Calculated properties

DFT (r2SCAN) gives CsRh8Si8 (space group P4/m, No. 83) a total magnetic moment per atom of 0.00 μB per atom. r2SCAN+rVV10 gives Zr2VW2ReO16 (space group P-1, No. 2) a total magnetic moment per atom of 0.00 μB per atom. DFT (r2SCAN) gives ScIn2GaO6 (space group R3, No. 146) a total magnetic moment per atom of 0.00 μB per atom. DFT (r2SCAN) gives Sr7Nb6O21 (space group R-3) a total magnetic moment per atom of 0.00 μB per atom. DFT (r2SCAN) predicts that Ba7SnV16O40(SeO3)8 (space group Pm, No. 6) has a total magnetic moment per atom of 0.00 μB per atom. hybrid DFT (HSE06) predicts that ZnBeS2 (space group P4_12_12, No. 92) has a total magnetic moment per atom of 0.00 μB per atom. r2SCAN+rVV10 gives SrMgSi2S6 (space group I4/mcm) a total magnetic moment per atom of 0.00 μB per atom. r2SCAN+rVV10 predicts that CsZr6GaSi9Te2 (space group Pmm2) has a total magnetic moment per atom of 0.00 μB per atom.